{"formula": "Ba2Zn4SnSi3", "sg": "P4mm", "xc": "r2SCAN", "bare Drude plasma energy [eV]": 3.43, "lowest unscreened intraband plasma energy over electric-field directions [eV]": 2.35, "lowest-energy plasmon [eV]": 12.55, "opaque-surface solar absorptance α_sol [%]": 48, "luminous transmittance of a 10 nm thick film [%]": 20, "bandwidth of hyperbolic dispersion [eV]": 0.00}
{"formula": "Ag3PdSc10", "sg": "P6_3/mmc", "xc": "r2SCAN", "Sc 3d partial density of states at the Fermi level per eV per Sc atom": 0.48, "Pd 4d partial density of states at the Fermi level per eV per Pd atom": 0.020, "Ag 4d partial density of states at the Fermi level per eV per Ag atom": 0.021}
{"formula": "C12H13CdNO6S2", "sg": "P2_1", "xc": "HSE06", "theoretical band gap [eV]": 4.96}
{"formula": "BaAu6Ge2", "sg": "P4/mmm", "xc": "r2SCAN", "N(E_F) including spin-orbit coupling [per eV per atom]": 0.29}
{"formula": "ordered Hf0.5Ti0.5As", "sg": "R3m", "xc": "r2SCAN", "reflectance at a wavelength of 450 nm [%]": 49, "reflectance at a wavelength of 550 nm [%]": 45, "reflectance at a wavelength of 633 nm [%]": 48, "reflectance at a wavelength of 650 nm [%]": 48}
{"formula": "Fe2PdPt6", "sg": "C2/m", "xc": "r2SCAN", "mean atoms-in-molecules (AIM) basin volume for Fe [Å3]": 9.8, "mean atoms-in-molecules (AIM) basin volume for Pd [Å3]": 14.3, "mean atoms-in-molecules (AIM) basin volume for Pt [Å3]": 16.4}
{"formula": "Al12Pt7Sc2", "sg": "P-6", "xc": "r2SCAN", "ΔE_f [eV per atom]": -0.97}
{"formula": "Cu3Pt3Pd2", "sg": "C2/m", "xc": "r2SCAN", "closest Pt–Cu contact distance [angstrom]": 2.67, "Pt–Pt nearest-neighbor distance [angstrom]": 2.67, "Pd–Pd nearest-neighbor distance [angstrom]": 2.69}
{"formula": "PbSb2O6-type CaSb2O6", "sg": "P-31m", "xc": "r2SCAN", "C11 [GPa]": 265, "C12 [GPa]": 120, "C13 [GPa]": 56.8, "C33 [GPa]": 114, "C44 [GPa]": 47.3, "C15 [GPa]": 11.3}
{"formula": "PbCs2TeSe", "sg": "P2_1/m", "xc": "r2SCAN+rVV10", "tellurium 5s band centre (filled states only, valence band top at zero) [eV]": -9.89, "Te 5p electron count per atom (filled states)": 4.8, "tellurium 5p band centre (filled states only, valence band top at zero) [eV]": -1.16, "Se 4p electron count per atom (filled states)": 5.0, "selenium 4p band centre (filled states only, valence band top at zero) [eV]": -1.12}
{"formula": "Rh3SbTe", "sg": "Pmc2_1", "xc": "r2SCAN", "calculated density [g/cm³]": 9.53}
{"formula": "ZnCu3Mg2", "sg": "P6_3/mmc", "xc": "r2SCAN", "abs(C_Q) for Cu [MHz]": 25.3, "highest nuclear quadrupole resonance frequency of copper [MHz]": 13.2, "electric field gradient V_zz at Zn [×10²¹ V/m²]": -4.74, "electric field gradient asymmetry η at the zinc nucleus": 0.00, "abs(C_Q) for Zn [MHz]": 14.0, "highest nuclear quadrupole resonance frequency of zinc [MHz]": 4.20}
{"formula": "ZnIrRuTa", "sg": "F-43m", "xc": "r2SCAN", "incompressibility [GPa]": 266}
{"formula": "ScSi4B18C", "sg": "C2/m", "xc": "r2SCAN", "energy above the convex hull [meV per atom]": 0.0, "crystal binding energy relative to isolated atoms [eV per atom]": 6.11, "calculated density [g/cm³]": 2.63}
{"formula": "AgAsF7", "sg": "Imma", "xc": "r2SCAN", "m_h* along a [m_e]": 4.7}
{"formula": "AlPt2Sr2", "sg": "Immm", "xc": "r2SCAN", "bare Drude plasma energy [eV]": 3.97, "lowest unscreened intraband plasma energy over electric-field directions [eV]": 2.11, "lowest-energy plasmon [eV]": 12.02, "negative of the ratio of the real to the imaginary part of the permittivity at 633 nm": 0.41, "opaque-surface solar absorptance α_sol [%]": 43, "luminous transmittance of a 10 nm thick film [%]": 42}
{"formula": "Ni3La2Ge5", "sg": "Ibam", "xc": "r2SCAN", "bare Drude plasma energy [eV]": 3.27, "lowest unscreened intraband plasma energy over electric-field directions [eV]": 2.35, "lowest-energy plasmon [eV]": 15.51, "opaque-surface solar absorptance α_sol [%]": 45, "luminous transmittance of a 10 nm thick film [%]": 25, "bandwidth of hyperbolic dispersion [eV]": 0.00}
{"formula": "LaCuNb2O7Cl", "sg": "Pbam", "xc": "r2SCAN shifted to the HSE06 gap", "static refractive index n(0)": 2.09, "high-frequency dielectric constant ε_∞": 4.38, "refractive index at 589 nm": 2.16, "double refraction at long wavelengths": 0.086, "double refraction for 589 nm light": 0.094, "ν_d": 19}
{"formula": "TiErGe", "sg": "P4/nmm", "xc": "r2SCAN", "bare Drude plasma energy [eV]": 2.82, "lowest unscreened intraband plasma energy over electric-field directions [eV]": 1.63, "lowest-energy plasmon [eV]": 15.92, "opaque-surface solar absorptance α_sol [%]": 52, "luminous transmittance of a 10 nm thick film [%]": 25, "bandwidth of hyperbolic dispersion [eV]": 0.00}
{"formula": "NiCoNbB2", "sg": "I-4m2", "xc": "r2SCAN", "volume [Å³ per atom]": 9.6}
{"formula": "Zn3Ag4Mg4", "sg": "I4/mmm", "xc": "r2SCAN", "colour parameter L*": 90, "a*": -3, "color parameter b*": 2, "chroma C*": 3}
{"formula": "Zn2PdTi2", "sg": "Cmmm", "xc": "r2SCAN", "Zn–Zn nearest-neighbor distance [angstrom]": 2.44, "closest Pd–Zn contact distance [angstrom]": 2.59, "Ti–Ti nearest-neighbor distance [angstrom]": 2.70}
{"formula": "Fe2Tl3Cl8", "sg": "P-1", "xc": "r2SCAN+U+rVV10", "Fe spin moment magnitude (with SOC) [Bohr magnetons]": 3.71, "total spin moment (SOC included) [μB per formula unit]": 9.00}
{"formula": "Ta2Ca3O8", "sg": "Cmce", "xc": "r2SCAN", "incompressibility [GPa]": 87}
{"formula": "Ga3InRh4Ca2", "sg": "P-4m2", "xc": "r2SCAN", "C11 [GPa]": 149, "C12 [GPa]": 77.9, "C13 [GPa]": 96.3, "C33 [GPa]": 150, "C44 [GPa]": 21.4, "C66 [GPa]": 38.4}
{"formula": "AgAu2Zn", "sg": "Imm2", "xc": "r2SCAN", "bare Drude plasma energy [eV]": 8.38, "lowest unscreened intraband plasma energy over electric-field directions [eV]": 7.84, "negative of the ratio of the real to the imaginary part of the permittivity at 633 nm": 3.4, "opaque-surface solar absorptance α_sol [%]": 18, "luminous transmittance of a 10 nm thick film [%]": 49, "bandwidth of hyperbolic dispersion [eV]": 0.00}
{"formula": "CaNiSi", "sg": "C2/m", "xc": "r2SCAN", "Re(ε) at 633 nm": -2.8, "imaginary permittivity ε″ at 633 nm": 13}
{"formula": "NbMnO4", "sg": "C2/m", "xc": "r2SCAN+U", "mean atoms-in-molecules (AIM) basin volume for Mn [Å3]": 8.1, "mean atoms-in-molecules (AIM) basin volume for Nb [Å3]": 9.7, "mean atoms-in-molecules (AIM) basin volume for O [Å3]": 14.6}
{"formula": "In2Zr6N", "sg": "Fm-3m", "xc": "r2SCAN", "closest Zr–N contact distance [angstrom]": 2.27, "closest Zr–In contact distance [angstrom]": 3.18}
{"formula": "AgPtAuO4", "sg": "Imma", "xc": "r2SCAN", "Ag 4d partial density of states at the Fermi level per eV per Ag atom": 0.15, "Pt 5d partial density of states at the Fermi level per eV per Pt atom": 0.27, "Au 5d partial density of states at the Fermi level per eV per Au atom": 0.45, "O 2p partial density of states at the Fermi level per eV per O atom": 0.25}
{"formula": "CrErO4", "sg": "I4_1/a", "xc": "r2SCAN+U", "average Bader charge of Er [e]": 2.28, "average Bader charge of Cr [e]": 2.15, "average Bader charge of O [e]": -1.11}
{"formula": "PuAc2Ba3N6", "sg": "C2/m", "xc": "r2SCAN", "effective mass of holes in a direction inclined at 5° to [10−1] [m_e]": 0.64, "effective mass of holes in a direction inclined at 4° to [101] [m_e]": 0.94, "hole mass along the b-axis [m_e]": 1.2}